Simulation summary

Interstitial H in Mg6Zn7 (R-3m) was studied in DFT-r2SCAN, where its binding energy of one added H atom equals -0.17 eV, its volume that one added H atom takes up equals 2.1 Å³ and its change of the cell's net moment with one H atom added equals 0.00 μB.

Within DFT-r2SCAN, the (-211) surface of Zr3TiO8 (P-1) is found to have a surface energy of 1.2 J/m².

tetragonal Cu₂MgO₄(103) (I4₁/amd, #141) was studied in r2SCAN+U+rVV10, where its surface energy equals 1.3 J/m².

Within DFT-r2SCAN, cubic HoRh₂ (Fd3̄m, #227) (remark: 4f moments left out) is found to have a net magnetic moment of 0.0 μB per atom. Experiment gives it a saturation moment per atom of 2.58 μB (cubic Laves).

Within DFT-r2SCAN, orthorhombic Th₂Se₃(100) (Pnma, #62) is found to have a surface energy of 0.8 J/m².

Ca3Ga3N5 (P-1) was studied in G0W0@r2SCAN (with r2SCAN's spin-orbit coupling added), where its calculated least direct gap by G0W0 with spin-orbit coupling equals 3.14 eV and its calculated excess of the least direct gap over the band gap by G0W0 with spin-orbit coupling equals 0.00 eV.

trigonal FeAs₂O₆(0001) (P3̄1m, #162) (slab: large) was studied in the study of adsorption in HSE06+D4 (starting from r2SCAN's structures), where its adsorption energy of OH by HSE06+D4 equals -0.08 eV.

Within DFT-HSE06, monoclinic Sr₃ZrTi₂O₉ (C2/m, #12) is found to have a formation energy of -3.3 eV per atom.

Within DFT-r2SCAN, interstitial Be in Hf3Ge (P42/n) is found to have a binding energy of one added Be atom of -0.89 eV, a volume that one added Be atom takes up of 9.5 Å³ and a change of the cell's net moment with one Be atom added of 0.00 μB.

Within r2SCAN+rVV10, orthorhombic Sr₂AgZn₇ (Amm2, #38) is found to have a volume of 20 Å³ per atom.

Ba8Bi15SbO48 (P312) was studied in DFT-r2SCAN, where its calculated band gap equals 1.9 eV.

Within DFT-r2SCAN, AgHg2AlS4 (I-42m) is found to have a bulk modulus of 63 GPa.